[r²SCAN+U] SrV3O8 in C2/c (remark: the magnetic order is undecided): maximum local moment m_max = 0.77 μB, spontaneous magnetization = 0.07 T, lowest energy among non-FM spin configurations, referenced to FM = 0.0 meV per magnetic atom
[r2SCAN] orthorhombic Hf4MnN2 in Cmcm: maximum local moment m_max = 2.45 μB, spontaneous magnetization = 0.00 T, absolute spin polarisation at the Fermi level = 0.00 %, lowest energy among non-FM spin configurations, referenced to FM = -88 meV per magnetic atom
[r²SCAN+rVV10] monoclinic Na2(O2)Br in C2/c (remark: the magnetic order is undecided): maximum local moment m_max = 0.32 μB, spontaneous magnetization = 0.13 T, lowest energy among non-FM spin configurations, referenced to FM = 0.0 meV per magnetic atom
[r2SCAN] bcc Fe in Im-3m: maximum local moment m_max = 2.81 μB, spontaneous magnetization = 2.62 T, absolute spin polarisation at the Fermi level = 66 %, lowest energy among non-FM spin configurations, referenced to FM = 365 meV per magnetic atom; vs experiment: ordered moment 2.175 μB (α, for Fe, 300 K, spin moment), saturation magnetisation 2.187 T (bcc)
[r²SCAN+U] LiMnTiO4 in P4322: maximum local moment m_max = 3.33 μB, spontaneous magnetization = 0.00 T, lowest energy among non-FM spin configurations, referenced to FM = -14 meV per magnetic atom
[r²SCAN+rVV10] 4Hb-TaS2 in P6_3/mmc (remark: the magnetic order is undecided): maximum local moment m_max = 0.26 μB, spontaneous magnetization = 0.00 T, absolute spin polarisation at the Fermi level = 0.00 %
[r²SCAN+U] Cs4FeO3 in P-1: maximum local moment m_max = 3.23 μB, spontaneous magnetization = 0.00 T, lowest energy among non-FM spin configurations, referenced to FM = -2 meV per magnetic atom
[r2SCAN] Cu2MnSe4 in P-3m1: maximum local moment m_max = 3.93 μB, spontaneous magnetization = 0.29 T, absolute spin polarisation at the Fermi level = 71 %, lowest energy among non-FM spin configurations, referenced to FM = 9 meV per magnetic atom
[r2SCAN] wurtz-stannite Cu2FeSiSe4: maximum local moment m_max = 3.27 μB, spontaneous magnetization = 0.00 T, lowest energy among non-FM spin configurations, referenced to FM = -9 meV per magnetic atom
[r2SCAN] CrTiTe4 in C2/m (remark: the magnetic order is undecided): maximum local moment m_max = 2.99 μB, spontaneous magnetization = 0.18 T, absolute spin polarisation at the Fermi level = 34 %, lowest energy among non-FM spin configurations, referenced to FM = 1 meV per magnetic atom
[r²SCAN+U] GaVO3 in R-3: maximum local moment m_max = 1.50 μB, spontaneous magnetization = 0.00 T, lowest energy among non-FM spin configurations, referenced to FM = -18 meV per magnetic atom
[r2SCAN] rhombohedral NaGdSe2 in R-3m: maximum local moment m_max = 6.99 μB, spontaneous magnetization = 0.00 T, lowest energy among non-FM spin configurations, referenced to FM = -2 meV per magnetic atom